r2SCAN gives the neutral V_{Pt} defect (8-fold site) in Pt3Mg5 (P-1) (calculated in a cell of 32 atoms) a N(E) within ~0.4 eV of E_F of 0.332 states/eV per atom. r²SCAN+SOC gives a (110)-oriented surface of Au2InSb (P4/mmm) (5.6-Å-thick slab) an electron work function of 4.41 eV. r²SCAN+rVV10 predicts that the P_{Zn} defect in monoclinic zinc tungstate (substitution level 1/8) has a total magnetization of the cell of 1 μB. r²SCAN+rVV10 gives the neutral Li_{Au} defect in AuLi2Ge (F-43m) (calculated in a cell of 32 atoms) a N(E) within ~0.4 eV of E_F of 0.247 states/eV per atom. PBEsol gives the (11-20) surface of TaFeB4 (P6/mmm) (7.7 Å film) an electron work function of 4.72 eV. HSE06 predicts that a (110)-oriented surface of Rh2MnSc (Fm-3m) (8.7-Å-thick slab) has a magnetic moment per atom of 1.24 Bohr magnetons per atom. r2SCAN gives a (110) slab of Cr3W (thickness t ≈ 8 Å) an electron work function of 4.84 eV. SevenNet-0 (machine-learned potential) predicts that a (110)-oriented surface of trinickel boride (I-4) (11.8-Å-thick slab) has a surface energy of 1.64 J m⁻².